According to r²SCAN, CuAl<sub>2</sub>Si<sub>2</sub>As<sub>5</sub> (C2, monoclinic) has a density of 4.25 g/cm³, an energy above competing phases of 15 meV/atom and a cohesive energy of 3.78 eV/atom.